DFT results

tetragonal TiNbMoAl (P4mm, #99) by DFT (r2SCAN) → mean Bader basin volume (Ti) 11.2 Å³, mean Bader basin volume (Nb) 17.1 Å³, mean Bader basin volume (Mo) 19.9 Å³, mean Bader basin volume (Al) 17.4 Å³
tetragonal HfTiCu2Si4 (P4mm, #99) by DFT (r2SCAN) → mean interband ε2 from 800 to 2500 nm 27
orthorhombic Pd4Cu3Te (Fmmm, #69) by DFT (r2SCAN) → volume 14.6 Å³/atom
orthorhombic Y3BiSb2 (Immm, #71) by r2SCAN+rVV10 → states at the Fermi level 0.11 per eV per atom
Ca2AgGa3Al4 (P-4m2) by DFT (r2SCAN) → field gradient Vzz (Ca) -0.83 ×10²¹ V/m², field gradient's asymmetry (Ca) 0.95, quadrupole coupling size (Ca) 0.821 MHz, highest NQR line (Ca) 0.159 MHz, field gradient Vzz (Ag) -6.26 ×10²¹ V/m², field gradient's asymmetry (Ag) 0.00
monoclinic Zr2IrP (P2_1/m, #11) by DFT (r2SCAN) → mean Bader charge (Zr) 1.69 e, mean Bader charge (Ir) -1.98 e, mean Bader charge (P) -1.40 e
orthorhombic KClO4 by DFT (r2SCAN) → nearest neighbours (Cl–O) 1.44 Å, nearest neighbours (K–O) 2.82 Å
monoclinic NiNbO4 (C2/m, #12) by hybrid DFT (HSE06) → calculated band gap 0.96 eV
tetragonal ZnAu2O4 (I4_1/amd, #141) by r2SCAN shifted to the HSE06 gap → refractive index at long wavelengths 2.26, electronic permittivity 5.13, refractive index at 589 nm 2.38, birefringence at long wavelengths 0.497, birefringence at 589 nm 0.567, onset of direct absorption at 1 per μm 3.13 eV
tetragonal Hf3Pt12Ga (P4/mmm, #123) by DFT (r2SCAN) → interband ε2 (3 eV) 24, interband ε2 (5 eV) 11
tetragonal Ca5Mg4Rh4 (I4/m, #87) by DFT (r2SCAN) → width of hyperbolic range 0.00 eV, mean interband ε2 from 800 to 2500 nm 39
monoclinic PtAgAu2Sn6 (P2_1/c, #14) by DFT (r2SCAN) → volume 23.6 Å³/atom